DFT results

When FeNaGe2O6 pyroxene is calculated with r2SCAN+U, the average Na vibrational frequency ωav is 179 cm-1, the average Fe vibrational frequency ωav is 250 cm-1, the average Ge vibrational frequency ωav is 300 cm-1 and the average O vibrational frequency ωav is 466 cm-1.
We ran r2SCAN+rVV10 on Si2Se3S (Cm) and found that its average Si vibrational frequency ωav is 375 cm-1, its average Se vibrational frequency ωav is 142 cm-1 and its average S vibrational frequency ωav is 253 cm-1.
We ran r2SCAN+U on CrMnO4 (Cmcm) and found that its average Mn vibrational frequency ωav is 191 cm-1, its average Cr vibrational frequency ωav is 441 cm-1 and its average O vibrational frequency ωav is 432 cm-1.
When TlBS3 (P21/c) is calculated with r2SCAN, the average Tl vibrational frequency ωav is 34 cm-1, the average B vibrational frequency ωav is 610 cm-1 and the average S vibrational frequency ωav is 267 cm-1.
When RuAlBiO6 (P42nm) is calculated with r2SCAN, the average Bi vibrational frequency ωav is 149 cm-1, the average Al vibrational frequency ωav is 364 cm-1, the average Ru vibrational frequency ωav is 271 cm-1 and the average O vibrational frequency ωav is 456 cm-1.
When Gd2Si2O7 (Pnma) is calculated with r2SCAN, the average Gd vibrational frequency ωav is 131 cm-1, the average Si vibrational frequency ωav is 592 cm-1 and the average O vibrational frequency ωav is 480 cm-1.
We ran r2SCAN+rVV10 on SmNaTe2 (R-3m) and found that its average Na vibrational frequency ωav is 130 cm-1, its average Sm vibrational frequency ωav is 96 cm-1 and its average Te vibrational frequency ωav is 95 cm-1.
We ran r2SCAN+U on IrNiBa2O6 (Fm-3m) and found that its average Ba vibrational frequency ωav is 113 cm-1, its average Ni vibrational frequency ωav is 194 cm-1, its average Ir vibrational frequency ωav is 205 cm-1 and its average O vibrational frequency ωav is 394 cm-1.
When BiAgLa2S5 (Pnma) is calculated with r2SCAN, the average Ag vibrational frequency ωav is 67 cm-1, the average La vibrational frequency ωav is 102 cm-1, the average Bi vibrational frequency ωav is 80 cm-1 and the average S vibrational frequency ωav is 210 cm-1.
When C15 Mo2Zr (Fd-3m) is calculated with r2SCAN, the average Zr vibrational frequency ωav is 164 cm-1 and the average Mo vibrational frequency ωav is 183 cm-1.
We ran r2SCAN on maleevite (BaSi2B2O8) and found that its average Ba vibrational frequency ωav is 101 cm-1, its average Si vibrational frequency ωav is 609 cm-1, its average B vibrational frequency ωav is 829 cm-1 and its average O vibrational frequency ωav is 553 cm-1.
We ran r2SCAN on BeP2O6 (P21/c) and found that its average Be vibrational frequency ωav is 657 cm-1, its average P vibrational frequency ωav is 654 cm-1 and its average O vibrational frequency ωav is 554 cm-1.
We ran r2SCAN on Nb4B3C2 (Cmcm) and found that its average Nb vibrational frequency ωav is 216 cm-1, its average B vibrational frequency ωav is 598 cm-1 and its average C vibrational frequency ωav is 584 cm-1.
When TlIO3 (R3m) is calculated with r2SCAN, the average Tl vibrational frequency ωav is 39 cm-1, the average I vibrational frequency ωav is 192 cm-1 and the average O vibrational frequency ωav is 356 cm-1.
When Ir2La (Fd-3m) is calculated with r2SCAN, the average La vibrational frequency ωav is 106 cm-1 and the average Ir vibrational frequency ωav is 107 cm-1.
When ordered TiGe0.75Si0.25 (P21/m) is calculated with r2SCAN, the average phonon frequency is 231 cm-1, the Debye temperature ΘD based on the mean phonon frequency ⟨ω⟩ is 442 K, the largest phonon band gap is 41 cm-1, the phonon zero-point energy EZP is 42.9 meV per atom and the specific heat at constant volume at 298 K is 0.408 J g⁻¹ K⁻¹.